Calculated properties

ordered Ga0.25Al0.75P in P-43m, fluorine in an interstitial position (F_i), an ordered alloy
functional: r2SCAN
Bader charge of the F atom in charge state +1: -0.91 e
Bader charge of the F atom in charge state -1: -0.98 e